DFT results

Crystal	Symmetry	System	Method	Remark	Defect formation enthalpy ΔHf [eV]
SnSb11	P3m1	neutral Sn vacancy, 48-atom cell, Sb-rich	MS-PBEl	doubtful: it includes the strain energy of another functional's geometry	1.67
Mo2SSeTe2	-	neutral Mo vacancy (next to 1 S, 2 Se and 3 Te) in a sheet, 36-atom cell, from the pure elements	r²SCAN	-	4.83